First-principles data

the gas-phase reaction BHI2 → BHI + I by optB88-vdW//PBE0-D3(BJ) (remark: not checked against measurements) => ΔrH(298 K) 333.1 kJ/mol
isolated slab with 6 metal-atom layers built from bulk non-polar Pbcn ZrO₂ in the (001) orientation, Miller indices referred to a 5.0 × 5.6 × 5.2 Å cell, 2 H₂O adsorbed per 28 Å² surface cell on each side by HSE06 on r²SCAN+rVV10 geometries (remark: the same calculation in r2SCAN+rVV10 missed its lab check; the Pbcn crystal isn't quite a minimum; it may have no barrier to the lower form; rough, as the bare film leaves this phase; only metastable) => ΔE_ads per H₂O vs. the bare slab (exothermic if negative) -1.447 eV
bare Si(001) slab with 2×1 surface periodicity, reaction GeH3SiH3(g) → GeH2SiH3* + H* (dissociative adsorption) at the two atoms of one dimer (bare Si and bare Si), simulation box cross-sectional area: 2.36 nm2 by r²SCAN+rVV10 (remark: not checked against measurements) => adsorption energy prior to reaction (negative values indicate binding) -0.74 eV, reaction energy relative to the separated reactants -2.71 eV
dissociation of adsorbed CH₂CHCHC into adsorbed CHCHCHC and H on Ru(101̄1) by rev-vdW-DF2 => C–H distance in the transition state, breaking bond 1.65 Å, absolute value of the transition-state imaginary frequency, frozen slab 829 cm^-1, net Bader charge on the adsorbate in the activated complex -0.86 e, zero-point energy correction to the forward activation energy -0.12 eV